| Formula | Symmetry | Method | Volumetric mass density [g/cm³] | E_compound − E_competing phases [meV per atom] | Crystal binding energy relative to isolated atoms [eV atom⁻¹] | N(E_F) [per eV per atom] |
|---|---|---|---|---|---|---|
| monoclinic TiNb2Mo3Ga2 | C2, monoclinic | DFT (r2SCAN) | 8.64 | 75 | 5.25 | 0.95 |